Calculated properties

GaNbO4 (space group F-43m) by N12 -> softest optical mode frequency at q = 0 (negative if unstable) 38.36 cm⁻¹, relative permittivity εr (electronic contribution, averaged over directions) 2.359, n_avg (long-wavelength limit, mean over directions) 1.536, optical birefringence (extraordinary minus ordinary) 0.000
lead tantalum oxide Pb3Ta2O8 (space group R-3m) by hybrid DFT (HSE06) -> softest optical mode frequency at q = 0 (negative if unstable) -49.14 cm⁻¹
Hf2Zr2CN (space group Cmmm) by DFT (PBEsol) -> softest optical mode frequency at q = 0 (negative if unstable) 51.47 cm⁻¹, e-ph coupling constant 0.350, electron mean free path at 300 K 6.277 nm
intermetallic PdCu4 (space group I4/m) by HSE12s -> softest optical mode frequency at q = 0 (negative if unstable) 132.0 cm⁻¹
Mg2GaSi (space group Amm2), -1.5% uniaxial strain along [100] by DFT (r2SCAN) -> softest optical mode frequency at q = 0 (negative if unstable) 131.6 cm⁻¹
In2Ga2PAs3 (space group P3m1), +1.2% uniaxial strain along [0001] by DFT (PBEsol) -> softest optical mode frequency at q = 0 (negative if unstable) 38.08 cm⁻¹
indium selenide InSe (space group C2/m), +0.75% biaxial strain in the (100) plane by rVV10 (remark: doubtful: it relaxed to a cell whose proportions differ from the given one's by over 8%) -> softest optical mode frequency at q = 0 (negative if unstable) 51.24 cm⁻¹
Fr2GeCl4 (space group I4/mmm) by BLYP+SOC -> softest optical mode frequency at q = 0 (negative if unstable) -140.4 cm⁻¹
Hg3SSe2 (space group I-4m2), on the lattice of Cd3SSe2 by Stillinger-Weber (force field) -> softest optical mode frequency at q = 0 (negative if unstable) 54.63 cm⁻¹
CdMg2STe2 (space group C222) by SevenNet-l3i5 (machine-learned potential) -> softest optical mode frequency at q = 0 (negative if unstable) 27.65 cm⁻¹
tin oxide Sn2O3 (space group P2_1/c), -1.5% biaxial strain in the (001) plane by DFT (PBEsol) -> softest optical mode frequency at q = 0 (negative if unstable) 63.04 cm⁻¹, relative permittivity εr (electronic contribution, averaged over directions) 6.701, n_avg (long-wavelength limit, mean over directions) 2.589
In2Al2P3Sb (space group Amm2) by PET-OMat-S (machine-learned potential) -> softest optical mode frequency at q = 0 (negative if unstable) 46.90 cm⁻¹, directionally averaged lattice thermal conductivity κL at 300 K 15.58 W m-1 K-1, orientation-averaged phonon thermal conductivity at 300 K for isotopically pure material 15.67 W m-1 K-1
cesium sodium zinc phosphide CsNaZn2P2 (space group P-3m1) by PET-OMat-S (machine-learned potential) -> softest optical mode frequency at q = 0 (negative if unstable) 49.56 cm⁻¹
intermetallic Rh2CuZn3 (space group Cmmm), on the lattice of Rh2AgZn3 by hybrid DFT (HSE06) -> softest optical mode frequency at q = 0 (negative if unstable) 67.91 cm⁻¹
intermetallic Pd2AuAl (space group P4/mmm) by DFT (LDA) -> softest optical mode frequency at q = 0 (negative if unstable) 95.45 cm⁻¹
open-framework Si (Si24), -1.6% uniaxial strain along [010] by DFT (r2SCAN) -> softest optical mode frequency at q = 0 (negative if unstable) 57.74 cm⁻¹